At the DD-RSH-CAM level, AgYS<sub>2</sub> (C2/m) shows a calculated minimum vertical band gap of 3.413 eV.